Calculated properties

clean Si(001)-2×1, neutral Te atom on Si's site, 2.36 nm² cell by r²SCAN+rVV10 (remark: its electronic state is in doubt) -> mean length of the Te atom's bonds to the host (in the third atomic layer (between the dimer rows)) 2.67 Å, mean length of the Te atom's bonds to the host (in the fourth atomic layer (between the dimer rows)) 2.66 Å